Relaxed structures from a DFT study of Ta on Al's site in GaAl3P4 (P-43m)

They can include metastable forms and reference structures, such as a clean host or a free molecule. Learned potentials proposed many of the starting structures, and made any amorphous part.

A periodic cell (Al17Ga6P24Ta, charge +2), relaxed in r2SCAN:
48
Lattice="-5.4726 -5.4726 5.4726 -5.4726 5.4726 5.4726 -5.4726 0 -10.9453" pbc="T T T"
P -6.836 1.35 -6.825
Al -8.188 -2.694 -5.5
Ga -5.401 -0.041 -5.424
Al -8.233 2.779 -5.447
P -9.593 -4.117 -4.115
P -6.836 -1.376 -4.101
P -9.571 1.373 -4.104
Al -8.17 0.03 -2.77
Ta -10.949 -2.716 -2.728
Al -2.736 -0.012 -2.737
Al -10.945 2.742 -2.736
Al -5.473 2.732 -2.718
P -4.097 -1.372 -1.368
P -12.323 1.378 -1.37
P -6.836 1.358 -1.36
P -9.572 4.087 -1.368
P -9.571 -1.338 -1.341
Al -8.172 -2.775 0.025
Ga -5.468 -0.015 -0.008
Al -8.197 2.726 0.003
Ga -10.997 0.053 0.054
P -9.572 -4.093 1.384
P -12.316 -1.369 1.383
P -6.84 -1.365 1.363
P -9.559 1.365 1.373
P -4.121 1.368 1.371
P -6.848 4.101 1.367
Al -5.475 -2.741 2.718
Al -8.21 -0.021 2.736
Al -2.76 -0.021 2.688
Al -10.924 2.733 2.74
Al -5.495 2.732 2.731
Al -13.661 -0.019 2.785
P -6.848 -4.093 4.09
P -9.581 -1.364 4.108
P -4.107 -1.371 4.093
P -12.298 1.37 4.1
P -6.862 1.365 4.099
P -4.115 4.097 4.1
Al -8.249 -2.776 5.445
Ga -5.426 0.051 5.419
Ga -5.546 5.432 5.424
Ga -10.953 -0.014 5.478
Al -8.222 2.726 5.469
P -6.849 -1.342 6.816
P -9.584 1.359 6.833
P -6.848 4.086 6.841
Al -8.249 0.031 8.241

A periodic cell (Al17Ga6P24Ta, atomic moments summing to 1.2 μB), relaxed in r2SCAN with forces of up to 0.15 eV/Å left:
48
Lattice="-5.4726 -5.4726 5.4726 -5.4726 5.4726 5.4726 -5.4726 0 -10.9453" pbc="T T T"
P -6.888 1.316 -6.796
Al -8.194 -2.73 -5.488
Ga -5.467 -0.028 -5.45
Al -8.227 2.739 -5.456
P -9.534 -4.155 -4.147
P -6.846 -1.38 -4.085
P -9.583 1.372 -4.096
P -4.1 1.363 -4.101
Ta -10.948 -2.732 -2.736
Al -5.478 -2.739 -2.719
Al -8.19 0.026 -2.737
Al -2.737 -0.004 -2.737
Al -10.948 2.738 -2.736
P -6.845 -4.111 -1.36
P -4.103 -1.37 -1.369
P -12.312 1.374 -1.375
P -6.827 1.379 -1.363
P -9.576 4.095 -1.368
P -9.53 -1.321 -1.32
Al -8.191 -2.742 0.024
Ga -10.951 0.028 0.022
Ga -5.471 -0.008 -0.001
Al -8.207 2.736 -0.001
P -12.306 -1.378 1.365
P -6.839 -1.362 1.383
P -9.576 1.387 1.383
P -4.104 1.362 1.362
P -6.842 4.102 1.367
Al -10.939 -2.738 2.731
Al -5.482 -2.739 2.741
Al -13.665 -0.024 2.743
Al -8.212 0.007 2.736
Al -2.756 -0.025 2.73
Al -5.471 2.734 2.721
P -6.849 -4.109 4.102
P -9.581 -1.364 4.09
P -4.116 -1.379 4.108
P -6.846 1.385 4.09
P -4.1 4.092 4.086
Ga -5.469 0.027 5.449
Ga -5.48 5.446 5.448
Al -8.229 -2.742 5.45
Ga -10.948 -0.008 5.471
Al -8.213 2.736 5.473
P -6.891 -1.32 6.793
P -9.593 1.379 6.835
P -6.845 4.097 6.839
Al -8.231 0.027 8.209

A periodic cell (Al17Ga6P24Ta, charge -2, atomic moments summing to 1.1 μB), relaxed in r2SCAN:
48
Lattice="-5.4726 -5.4726 5.4726 -5.4726 5.4726 5.4726 -5.4726 0 -10.9453" pbc="T T T"
P -9.586 -1.389 -6.828
P -6.917 1.315 -6.792
Al -8.198 -2.737 -5.47
Ga -5.488 -0.032 -5.458
Al -8.223 2.74 -5.474
Ga -10.929 5.448 -5.483
P -9.518 -4.14 -4.139
P -6.85 -1.388 -4.073
P -9.582 1.377 -4.095
Ta -10.961 -2.773 -2.727
Al -5.477 -2.738 -2.716
Al -8.207 0.013 -2.735
Al -2.738 0.005 -2.736
Al -10.949 2.729 -2.737
P -4.104 -1.364 -1.365
P -9.536 -1.344 -1.359
P -12.312 1.376 -1.375
P -6.834 1.39 -1.368
P -9.572 4.098 -1.373
Al -8.204 -2.729 0.004
Ga -10.927 0.006 -0.003
Ga -5.477 0.004 -0.003
Al -8.213 2.746 -0.001
P -9.571 -4.108 1.364
P -12.308 -1.383 1.353
P -6.844 -1.359 1.384
P -1.379 -1.372 1.374
P -9.576 1.396 1.388
P -4.105 1.361 1.36
P -6.843 4.112 1.366
Al -10.943 -2.733 2.724
Al -5.481 -2.736 2.747
Al -13.66 -0.025 2.729
Al -8.209 0.025 2.736
Al -2.764 -0.028 2.74
Al -5.469 2.737 2.719
P -6.852 -4.107 4.107
P -9.578 -1.36 4.085
P -12.315 1.359 4.114
P -6.84 1.393 4.084
P -4.097 4.09 4.072
Al -8.216 -2.729 5.467
Ga -10.939 0.003 5.473
Ga -5.483 0.006 5.473
Al -8.203 2.743 5.473
P -6.881 -1.34 6.821
P -9.586 1.39 6.839
Al -8.21 0.016 8.204

A periodic cell (Al17Ga6P24Ta, charge -2, atomic moments summing to 1.8 μB), relaxed in r2SCAN with forces of up to 0.13 eV/Å left:
48
Lattice="-5.4726 -5.4726 5.4726 -5.4726 5.4726 5.4726 -5.4726 0 -10.9453" pbc="T T T"
P -9.566 -1.387 -6.836
P -6.899 1.326 -6.776
Al -8.189 -2.756 -5.48
Al -8.231 2.717 -5.463
Ga -5.489 -0.014 -5.449
P -9.527 -4.137 -4.163
P -6.851 -1.397 -4.079
P -9.591 1.352 -4.094
P -4.099 1.365 -4.102
Ta -10.953 -2.744 -2.731
Al -5.476 -2.739 -2.718
Al -8.213 -0.005 -2.727
Al -2.739 0.001 -2.736
Al -10.946 2.724 -2.737
P -6.841 -4.104 -1.358
P -4.108 -1.361 -1.364
P -12.3 1.352 -1.38
P -6.84 1.387 -1.373
P -9.579 4.112 -1.371
P -9.521 -1.345 -1.311
Al -8.199 -2.733 0.017
Ga -10.934 -0.005 0.015
Ga -5.484 0.005 0.002
Al -8.214 2.749 -0.007
P -12.327 -1.383 1.365
P -6.835 -1.359 1.396
P -1.372 -1.361 1.373
P -9.573 1.396 1.382
P -4.106 1.368 1.358
P -6.84 4.114 1.364
Al -10.948 -2.731 2.721
Al -13.68 0.008 2.729
Al -8.209 0.022 2.738
Al -2.744 0.005 2.744
Al -5.472 2.737 2.718
Al -5.474 -2.732 2.752
P -6.85 -4.108 4.102
P -9.586 -1.36 4.077
P -6.844 1.398 4.09
P -4.096 4.079 4.081
Al -8.222 -2.732 5.454
Ga -10.938 0.004 5.467
Ga -5.481 -0.006 5.454
Al -8.207 2.749 5.478
P -6.894 -1.343 6.778
P -9.582 1.385 6.843
Al -8.207 -0.005 8.197
Ga -10.932 -0.014 10.925

A periodic cell (Al17Ga6P24Ta, charge -4, atomic moments summing to 1.2 μB), relaxed in r2SCAN with forces of up to 0.12 eV/Å left:
48
Lattice="-5.4726 -5.4726 5.4726 -5.4726 5.4726 5.4726 -5.4726 0 -10.9453" pbc="T T T"
P -6.842 -1.357 -9.571
P -9.556 -1.392 -6.84
P -6.906 1.33 -6.771
Al -8.184 -2.753 -5.48
Al -8.233 2.727 -5.467
Ga -5.497 -0.023 -5.443
P -9.527 -4.116 -4.159
P -6.859 -1.406 -4.063
P -9.588 1.356 -4.093
P -4.104 1.369 -4.097
Ta -10.965 -2.763 -2.724
Al -5.471 -2.744 -2.71
Al -8.227 -0.011 -2.725
Al -2.738 0.007 -2.736
Al -10.946 2.721 -2.738
Al -5.484 2.742 -2.746
P -6.843 -4.105 -1.355
P -4.104 -1.357 -1.363
P -12.299 1.353 -1.381
P -6.851 1.39 -1.369
P -9.581 4.113 -1.371
P -9.529 -1.367 -1.325
Al -8.201 -2.737 0.02
Ga -10.928 -0.013 0.01
Ga -5.486 0.013 -0.001
Al -8.221 2.752 -0.003
P -12.338 -1.383 1.367
P -6.836 -1.356 1.4
P -9.575 1.401 1.389
P -4.105 1.369 1.356
P -6.844 4.117 1.366
Al -5.468 -2.733 2.744
Al -13.686 0.01 2.73
Al -8.208 0.034 2.738
Al -2.742 0.003 2.739
Al -5.476 2.734 2.714
P -6.848 -4.102 4.095
P -9.588 -1.355 4.074
P -6.841 1.4 4.085
P -4.088 4.075 4.066
Al -8.22 -2.735 5.449
Ga -10.936 0.013 5.471
Ga -5.479 -0.014 5.457
Al -8.196 2.754 5.473
P -6.884 -1.361 6.785
P -9.569 1.389 6.838
Al -8.19 -0.01 8.191
Ga -10.92 -0.015 10.921

A periodic cell (Al17Ga6P24Ta, charge -4, atomic moments summing to 1.8 μB), relaxed in r2SCAN:
48
Lattice="-5.4726 -5.4726 5.4726 -5.4726 5.4726 5.4726 -5.4726 0 -10.9453" pbc="T T T"
P -6.846 -1.36 -9.569
Al -8.208 0.011 -8.193
P -6.902 1.333 -6.774
Al -8.194 -2.746 -5.482
Ga -5.501 -0.016 -5.455
Al -8.215 2.727 -5.471
P -9.502 -4.151 -4.181
P -6.858 -1.396 -4.057
P -9.583 1.378 -4.092
P -4.096 1.36 -4.109
Ta -10.948 -2.791 -2.753
Al -5.478 -2.745 -2.716
Al -8.219 0.014 -2.715
Al -2.739 -0.004 -2.735
Al -10.945 2.724 -2.738
P -4.101 -1.371 -1.362
P -12.307 1.377 -1.385
P -6.822 1.391 -1.371
P -9.576 4.117 -1.377
P -9.546 -1.338 -1.346
Al -8.229 -2.73 -0.025
Ga -16.401 -0.013 -0.014
Ga -10.922 0.015 -0.007
Ga -5.482 -0.014 0.003
Al -8.22 2.749 -0.019
P -12.306 -1.378 1.364
P -6.855 -1.37 1.387
P -9.561 1.399 1.394
P -4.107 1.356 1.363
P -6.849 4.102 1.369
Al -10.939 -2.732 2.718
Al -13.679 0.008 2.723
Al -8.209 0.013 2.743
Al -5.47 2.729 2.723
Al -5.487 -2.729 2.755
P -6.855 -4.108 4.105
P -9.58 -1.368 4.091
P -4.108 -1.383 4.105
P -12.309 1.358 4.112
P -6.846 1.393 4.091
P -4.096 4.08 4.066
Al -8.199 -2.731 5.492
Ga -10.944 -0.013 5.473
Ga -5.486 0.002 5.483
Al -8.2 2.742 5.493
P -6.889 -1.332 6.809
P -9.605 1.391 6.845
Al -8.205 0.016 8.187

A periodic cell (Al17Ga6P24Ta, charge -3, atomic moments summing to 0.9 μB), relaxed in r2SCAN with forces of up to 0.11 eV/Å left:
48
Lattice="-5.4726 -5.4726 5.4726 -5.4726 5.4726 5.4726 -5.4726 0 -10.9453" pbc="T T T"
P -9.581 -1.395 -6.829
P -6.922 1.312 -6.773
Al -8.193 -2.73 -5.475
Al -8.227 2.751 -5.473
Ga -10.926 5.444 -5.488
Ga -5.491 -0.048 -5.449
P -9.517 -4.128 -4.151
P -6.854 -1.397 -4.062
P -9.586 1.374 -4.095
P -4.107 1.366 -4.107
Ta -10.971 -2.796 -2.721
Al -5.469 -2.743 -2.706
Al -13.666 0 -2.745
Al -8.225 -0.003 -2.734
Al -2.738 0.017 -2.738
Al -10.951 2.732 -2.738
P -6.852 -4.11 -1.361
P -9.551 -1.362 -1.36
P -4.102 -1.354 -1.365
P -12.305 1.368 -1.377
P -6.845 1.391 -1.374
P -9.572 4.099 -1.37
Al -8.203 -2.729 0.012
Ga -10.921 -0.005 -0.001
Ga -5.478 0.029 -0.003
Al -8.209 2.746 0.007
P -12.314 -1.386 1.356
P -6.843 -1.352 1.382
P -1.38 -1.368 1.372
P -9.578 1.402 1.392
P -4.096 1.365 1.364
P -6.839 4.122 1.364
Al -10.941 -2.734 2.732
Al -5.483 -2.739 2.738
Al -13.669 -0.026 2.722
Al -8.206 0.043 2.734
Al -2.759 -0.029 2.746
Al -5.475 2.731 2.71
P -6.849 -4.104 4.104
P -9.576 -1.351 4.084
P -6.835 1.398 4.081
P -4.098 4.086 4.066
Al -8.215 -2.73 5.462
Ga -10.937 0.029 5.472
Ga -5.484 -0.004 5.471
Al -8.202 2.743 5.465
P -6.867 -1.354 6.821
P -9.573 1.394 6.843

A periodic cell (Al17Ga6P24Ta, charge -3, atomic moments summing to 1.4 μB), relaxed in r2SCAN with forces of up to 0.10 eV/Å left:
48
Lattice="-5.4726 -5.4726 5.4726 -5.4726 5.4726 5.4726 -5.4726 0 -10.9453" pbc="T T T"
P -9.563 -1.389 -6.836
P -6.901 1.331 -6.79
Al -8.19 -2.759 -5.473
Ga -5.492 -0.013 -5.455
Al -8.229 2.717 -5.471
P -9.529 -4.124 -4.143
P -6.853 -1.396 -4.075
P -9.585 1.362 -4.092
Ta -10.962 -2.74 -2.731
Al -5.478 -2.741 -2.721
Al -8.21 0.003 -2.728
Al -2.739 -0.001 -2.734
Al -10.946 2.723 -2.736
P -4.107 -1.364 -1.366
P -12.306 1.361 -1.379
P -6.839 1.387 -1.369
P -9.573 4.111 -1.374
P -9.517 -1.352 -1.329
Al -8.202 -2.736 0.011
Ga -16.396 -0.01 -0.013
Ga -10.929 -0.004 0.006
Ga -5.483 -0.005 0
Al -8.217 2.752 -0.008
P -9.571 -4.106 1.372
P -12.328 -1.383 1.361
P -6.838 -1.361 1.397
P -1.374 -1.363 1.375
P -9.57 1.395 1.385
P -4.111 1.365 1.356
P -6.845 4.11 1.37
Al -10.953 -2.73 2.719
Al -13.674 0.007 2.73
Al -8.209 0.017 2.74
Al -2.749 0.002 2.739
Al -5.47 2.736 2.723
Al -5.472 -2.73 2.753
P -6.851 -4.107 4.101
P -9.589 -1.363 4.077
P -12.309 1.363 4.118
P -6.845 1.394 4.09
P -4.093 4.081 4.074
Al -8.219 -2.735 5.457
Ga -10.939 -0.007 5.471
Ga -5.477 -0.006 5.462
Al -8.202 2.752 5.48
P -6.901 -1.344 6.786
P -9.584 1.388 6.839
Al -8.209 0.005 8.197

A periodic cell (Al17Ga6P24Ta, charge -1, atomic moments summing to 0.7 μB), relaxed in r2SCAN with forces of up to 0.14 eV/Å left:
48
Lattice="-5.4726 -5.4726 5.4726 -5.4726 5.4726 5.4726 -5.4726 0 -10.9453" pbc="T T T"
P -6.873 1.321 -6.813
Al -8.198 -2.743 -5.488
Ga -5.491 -0.043 -5.458
Al -8.214 2.73 -5.472
P -9.537 -4.148 -4.139
P -6.86 -1.393 -4.072
P -9.576 1.378 -4.105
P -4.102 1.354 -4.109
Ta -10.946 -2.743 -2.739
Al -5.488 -2.745 -2.716
Al -8.198 0.027 -2.736
Al -2.737 -0.003 -2.739
Al -10.943 2.732 -2.743
P -4.103 -1.375 -1.372
P -12.309 1.376 -1.382
P -6.824 1.379 -1.365
P -9.571 4.085 -1.372
P -9.537 -1.332 -1.342
Al -8.208 -2.743 0.01
Ga -10.934 0.026 0.012
Ga -5.471 -0.015 -0.005
Al -8.211 2.734 -0.002
P -12.301 -1.381 1.357
P -6.84 -1.372 1.379
P -4.096 1.35 1.352
P -9.573 1.391 1.395
P -6.844 4.1 1.367
Al -10.939 -2.742 2.721
Al -5.476 -2.738 2.747
Al -13.668 -0.033 2.73
Al -8.209 0.001 2.735
Al -2.744 -0.028 2.732
Al -5.457 2.731 2.709
P -6.841 -4.118 4.1
P -9.578 -1.376 4.09
P -4.108 -1.378 4.104
P -12.322 1.348 4.114
P -6.841 1.391 4.07
Ga -5.479 0.024 5.449
Al -8.206 -2.744 5.458
Ga -10.945 -0.014 5.469
Al -8.207 2.732 5.468
Ga -5.453 5.434 5.451
P -6.872 -1.334 6.807
P -9.594 1.379 6.832
P -6.844 4.085 6.834
Al -8.217 0.023 8.197
P -9.56 -1.39 9.538

A periodic cell (Al17Ga6P24Ta, charge -1, atomic moments summing to 1.5 μB), relaxed in r2SCAN with forces of up to 0.15 eV/Å left:
48
Lattice="-5.4726 -5.4726 5.4726 -5.4726 5.4726 5.4726 -5.4726 0 -10.9453" pbc="T T T"
P -9.589 -1.39 -6.823
P -6.928 1.311 -6.78
Al -8.186 -2.735 -5.479
Ga -5.477 -0.024 -5.46
Al -8.236 2.738 -5.465
P -9.502 -4.151 -4.157
P -6.84 -1.382 -4.086
P -9.589 1.364 -4.093
Ta -10.955 -2.781 -2.729
Al -5.471 -2.736 -2.722
Al -8.2 0.008 -2.736
Al -2.737 0.004 -2.736
Al -10.948 2.731 -2.737
P -4.104 -1.363 -1.365
P -12.305 1.365 -1.379
P -6.834 1.389 -1.372
P -9.572 4.105 -1.374
P -9.53 -1.339 -1.348
Al -8.191 -2.726 0.007
Ga -10.933 0 0.001
Ga -5.478 0.009 -0.003
Al -8.21 2.744 -0.003
P -9.567 -4.106 1.361
P -12.306 -1.387 1.353
P -6.84 -1.357 1.384
P -1.378 -1.366 1.375
P -9.576 1.39 1.379
P -4.109 1.365 1.366
P -6.842 4.113 1.363
Al -10.936 -2.736 2.725
Al -5.485 -2.737 2.748
Al -13.654 -0.023 2.729
Al -8.208 0.024 2.736
Al -2.77 -0.025 2.744
Al -5.477 2.739 2.721
P -6.855 -4.104 4.112
P -9.578 -1.357 4.085
P -12.312 1.365 4.108
P -6.841 1.391 4.092
P -4.108 4.093 4.086
Al -8.23 -2.726 5.467
Ga -10.939 0.008 5.472
Ga -5.485 0.001 5.471
Al -8.207 2.743 5.475
Ga -5.47 5.452 5.461
P -6.888 -1.337 6.818
P -9.586 1.39 6.843
Al -8.22 0.01 8.206

A periodic cell (Al17Ga6P24Ta, charge +1, atomic moments summing to 0.7 μB), relaxed in r2SCAN with forces of up to 0.14 eV/Å left:
48
Lattice="-5.4726 -5.4726 5.4726 -5.4726 5.4726 5.4726 -5.4726 0 -10.9453" pbc="T T T"
P -6.846 1.31 -6.802
Al -8.199 -2.71 -5.486
Al -8.223 2.762 -5.458
Ga -5.438 -0.047 -5.428
P -9.579 -4.16 -4.139
P -6.847 -1.385 -4.082
P -9.571 1.376 -4.107
P -4.103 1.37 -4.095
Al -8.182 0.03 -2.753
Ta -10.949 -2.729 -2.733
Al -5.469 -2.739 -2.716
Al -2.738 -0.005 -2.737
Al -10.947 2.739 -2.737
Al -5.47 2.735 -2.728
P -4.102 -1.368 -1.368
P -12.324 1.379 -1.365
P -6.835 1.37 -1.36
P -9.574 4.086 -1.363
P -9.569 -1.313 -1.325
Al -8.192 -2.76 0.021
Ga -10.974 0.05 0.048
Ga -5.472 -0.012 -0.005
Al -8.203 2.732 0.007
P -12.312 -1.37 1.376
P -6.845 -1.364 1.37
P -9.572 1.384 1.387
P -4.108 1.363 1.363
P -6.844 4.107 1.367
Al -5.478 -2.738 2.728
Al -8.21 -0.001 2.736
Al -2.755 -0.024 2.704
Al -5.48 2.734 2.717
Al -13.666 -0.023 2.769
P -6.846 -4.102 4.094
P -9.573 -1.365 4.101
P -4.107 -1.372 4.098
P -12.313 1.364 4.111
P -6.849 1.383 4.086
P -4.102 4.088 4.082
Ga -5.446 0.047 5.423
Ga -5.51 5.427 5.426
Al -8.229 -2.761 5.452
Ga -10.946 -0.012 5.475
Al -8.218 2.731 5.466
P -6.851 -1.314 6.798
P -9.586 1.371 6.833
P -6.847 4.087 6.835
Al -8.239 0.03 8.225

A periodic cell (Al35Ga12P48Ta, charge +2), relaxed in r2SCAN:
96
Lattice="5.4726 10.9453 5.4726 5.4726 5.4726 -10.9453 -5.4726 10.9453 -5.4726" pbc="T T T"
Al 2.775 16.39 -13.635
P 1.37 15.038 -12.315
P 4.101 23.262 -12.31
Al 2.749 13.683 -10.931
Ga 0.064 16.374 -10.885
Al 2.773 19.12 -10.91
P 4.113 9.592 -9.582
P 1.371 12.312 -9.578
P -1.372 15.048 -9.577
P 4.104 15.061 -9.576
P 1.374 17.798 -9.554
P 4.102 20.531 -9.578
Ta 5.479 8.191 -8.206
Al 2.707 10.982 -8.162
Al 0.009 13.691 -8.199
Al 5.474 13.707 -8.207
Al 2.75 16.419 -8.191
Al 5.472 19.151 -8.209
Al 2.736 21.884 -8.198
Al 5.472 24.611 -8.21
P 4.093 6.827 -6.812
P 1.355 9.586 -6.842
P 6.837 9.601 -6.829
P -1.382 12.319 -6.847
P 4.1 12.341 -6.843
P 1.368 15.06 -6.837
P 6.842 15.061 -6.84
P 4.1 17.804 -6.837
P 1.369 20.527 -6.837
P 6.842 20.53 -6.839
P 4.099 23.266 -6.842
Al -2.739 8.208 -5.471
Ga -0.005 10.965 -5.465
Al -2.699 13.738 -5.508
Al 2.732 13.704 -5.46
Al 8.197 13.681 -5.484
Ga 0.007 16.436 -5.475
Ga 5.463 16.423 -5.48
Ga 10.881 16.375 -5.53
Al 8.173 19.12 -5.504
Al 2.731 19.16 -5.465
Ga 5.464 21.891 -5.473
Al 2.699 8.265 -5.435
Ga 5.415 11.009 -5.419
P 1.365 6.846 -4.113
P -1.372 9.583 -4.107
P 4.105 9.584 -4.088
P -4.088 12.296 -4.131
P 1.374 12.32 -4.106
P 6.853 12.32 -4.094
P 9.574 15.04 -4.103
P -1.356 15.055 -4.103
P 4.109 15.062 -4.102
P 1.372 17.791 -4.098
P 6.828 17.8 -4.1
P 4.1 20.531 -4.104
Al 8.173 16.393 -2.781
Al -2.7 16.454 -2.778
Al 2.746 5.491 -2.743
Al 0.008 8.225 -2.734
Al 5.473 8.216 -2.714
Al 2.732 10.961 -2.723
Al 0.02 13.689 -2.736
Al 5.465 13.69 -2.735
Al 2.735 16.419 -2.734
Al -0.007 19.154 -2.748
Al 5.453 19.163 -2.735
Al 2.726 21.893 -2.745
P 1.368 4.113 -1.385
P -1.378 6.844 -1.377
P 4.096 6.85 -1.367
P 1.368 9.588 -1.367
P -1.358 12.327 -1.374
P 4.108 12.322 -1.368
P 1.37 15.055 -1.367
P 6.845 15.06 -1.37
P 4.097 17.796 -1.372
P 1.366 20.522 -1.369
Ga 0.061 5.536 -0.046
Al 2.746 8.231 -0.002
Ga 0.008 10.951 0.009
Ga 5.475 10.951 0
Al 2.74 13.687 -0.005
Al 8.206 13.681 -0.005
Ga 0.005 16.417 -0.002
Ga 5.462 16.425 -0.009
P 1.375 6.866 1.376
P 4.106 9.59 1.371
P 1.371 12.329 1.365
P 6.843 12.322 1.368
P 4.103 15.057 1.362
P 1.37 17.791 1.367
Al 2.724 10.946 2.722
Al 5.473 13.691 2.714
Al 2.733 16.412 2.726
P 4.097 12.33 4.083

A periodic cell (Al35Ga12P48Ta, atomic moments summing to 1.2 μB), relaxed in r2SCAN:
96
Lattice="5.4726 10.9453 5.4726 5.4726 5.4726 -10.9453 -5.4726 10.9453 -5.4726" pbc="T T T"
Al 0.001 13.684 -13.681
P 1.369 15.05 -12.312
Ga -0.002 10.947 -10.947
Al 2.737 13.685 -10.945
Ga 0.001 16.399 -10.923
Al 2.753 19.153 -10.925
P 4.07 9.613 -9.614
P 1.365 12.323 -9.581
P -1.376 15.041 -9.563
P 4.104 15.052 -9.576
P 1.371 17.788 -9.571
P 6.842 17.79 -9.574
P 4.111 20.528 -9.569
Al 0.002 8.209 -8.209
Ta 5.474 8.208 -8.206
Al 2.721 10.961 -8.204
Al 0.003 13.682 -8.208
Al 5.473 13.684 -8.209
Al 2.738 16.417 -8.207
Al 5.473 19.155 -8.209
Al 2.737 21.89 -8.204
P -1.36 12.313 -6.854
P 4.065 6.804 -6.802
P 1.369 9.577 -6.842
P 6.877 9.619 -6.801
P 4.1 12.322 -6.842
P 1.369 15.051 -6.844
P 6.841 15.051 -6.842
P 4.103 17.791 -6.844
P 1.367 20.522 -6.842
P 6.835 20.525 -6.849
P 4.102 23.266 -6.843
Al 2.734 2.735 -5.469
Ga -0.004 5.476 -5.469
Al -2.734 8.208 -5.474
Al 2.719 8.212 -5.452
Ga 0.003 10.947 -5.474
Al -2.719 13.686 -5.493
Al 2.735 13.685 -5.472
Al 8.209 13.685 -5.472
Ga 0.001 16.419 -5.475
Ga 5.472 16.42 -5.472
Al 2.737 19.155 -5.474
Al 8.193 19.15 -5.49
Ga 5.468 10.97 -5.449
P 1.36 6.84 -4.091
P -1.359 9.572 -4.11
P 4.102 9.579 -4.1
P -4.065 12.279 -4.141
P 1.371 12.316 -4.103
P 6.847 12.33 -4.088
P 9.577 15.049 -4.105
P -1.368 15.051 -4.107
P 4.102 15.051 -4.103
P 1.372 17.786 -4.107
P 6.843 17.787 -4.102
P 4.106 20.52 -4.106
Al 0 2.736 -2.737
Al 2.735 5.471 -2.733
Al 0 8.213 -2.735
Al 5.472 8.209 -2.735
Al -2.72 10.926 -2.735
Al 2.733 10.942 -2.734
Al -0.001 13.682 -2.738
Al 5.464 13.684 -2.729
Al -2.719 16.435 -2.74
Al 2.735 16.416 -2.736
Al 8.192 16.396 -2.737
Al 0.006 19.154 -2.745
Al 2.741 21.889 -2.742
P 1.367 4.106 -1.372
P 4.099 6.845 -1.371
P -1.378 6.853 -1.381
P 1.365 9.578 -1.368
P -1.372 12.319 -1.372
P 4.096 12.316 -1.371
P 1.367 15.049 -1.37
P 6.829 15.043 -1.361
P -1.362 17.801 -1.37
P 4.102 17.789 -1.373
P 1.377 20.514 -1.383
Ga 0.005 5.496 -0.022
Al 2.736 8.212 0
Ga -0.001 10.95 0
Ga 5.471 10.948 -0.001
Al 2.734 13.682 0.001
Ga 0.002 16.421 -0.001
Ga -0.002 21.872 -0.021
P 1.371 6.848 1.369
P 4.105 9.577 1.366
P 6.841 12.315 1.371
P 4.102 15.049 1.369
P 1.371 17.791 1.37
Al 2.736 10.943 2.734
Al 2.735 16.415 2.733
P 4.1 12.316 4.097

A periodic cell (Al35Ga12P48Ta, charge -1, atomic moments summing to 1.5 μB), relaxed in r2SCAN:
96
Lattice="5.4726 10.9453 5.4726 5.4726 5.4726 -10.9453 -5.4726 10.9453 -5.4726" pbc="T T T"
Al -0.001 13.688 -13.679
P 1.367 15.054 -12.31
Ga 0.005 10.942 -10.944
Al -2.738 13.675 -10.938
Al 2.73 13.682 -10.947
Ga -0.021 16.412 -10.943
Al 2.756 19.149 -10.936
Ga 5.467 21.892 -10.946
P 4.048 9.604 -9.617
P 1.367 12.321 -9.577
P -1.375 15.039 -9.564
P 4.107 15.046 -9.578
P 1.369 17.783 -9.582
P 6.845 17.785 -9.566
P 4.109 20.524 -9.564
P 6.837 23.261 -9.573
Ta 5.479 8.221 -8.212
Al 2.718 10.937 -8.209
Al -0.005 13.673 -8.215
Al 5.473 13.668 -8.211
Al 2.729 16.409 -8.216
Al 5.472 19.155 -8.207
Al 2.737 21.89 -8.204
P -1.366 12.307 -6.858
P 4.096 17.784 -6.852
P 6.835 20.519 -6.852
P 4.049 6.811 -6.823
P 1.358 9.569 -6.842
P 6.902 9.608 -6.801
P 4.098 12.305 -6.846
P 1.368 15.038 -6.849
P 6.837 15.044 -6.843
P 9.573 17.778 -6.833
P 1.363 20.52 -6.843
P 4.103 23.262 -6.84
Ga 0.004 5.471 -5.461
Al 2.717 8.196 -5.47
Ga -5.457 10.928 -5.471
Ga -0.007 10.936 -5.479
Ga 5.482 10.95 -5.461
Al -2.722 13.672 -5.476
Al 2.735 13.668 -5.479
Al 8.21 13.683 -5.466
Ga 0.006 16.408 -5.475
Ga 5.465 16.413 -5.471
Al 8.189 19.145 -5.476
Al 2.736 19.151 -5.476
P 1.369 6.833 -4.08
P -1.359 9.557 -4.108
P 4.097 9.57 -4.111
P -4.046 12.274 -4.124
P 1.367 12.307 -4.107
P 6.843 12.327 -4.086
P -1.359 15.045 -4.109
P 4.096 15.039 -4.104
P 9.571 15.05 -4.102
P 1.373 17.783 -4.106
P 6.832 17.777 -4.103
P 4.105 20.515 -4.108
Al -0.003 2.729 -2.724
Al 2.733 5.457 -2.725
Al -0.002 8.196 -2.736
Al 5.47 8.204 -2.745
Al -2.717 10.925 -2.736
Al 2.731 10.929 -2.743
Al 0 13.673 -2.739
Al 5.464 13.675 -2.727
Al -2.717 16.416 -2.739
Al 2.737 16.411 -2.736
Al 8.189 16.402 -2.731
Al 5.471 19.144 -2.737
Al 0.01 19.151 -2.741
Al 2.738 21.883 -2.743
P 1.369 4.097 -1.362
P 4.104 6.838 -1.371
P -1.385 6.854 -1.383
P 1.365 9.567 -1.369
P -1.365 12.31 -1.37
P 4.085 12.311 -1.375
P 1.364 15.046 -1.37
P 6.827 15.032 -1.36
P -1.365 17.802 -1.373
P 4.101 17.781 -1.369
P 1.379 20.508 -1.382
Ga -0.013 5.478 -0.015
Al 2.733 8.198 0
Ga 0.005 10.944 0
Ga 5.465 10.945 -0.001
Al 2.732 13.679 0.004
Al 2.737 19.145 0.002
P 1.373 6.833 1.366
P 4.103 9.569 1.367
P 6.836 12.311 1.372
P 4.102 15.042 1.373
Al 2.742 10.938 2.743
Al 2.732 16.413 2.733
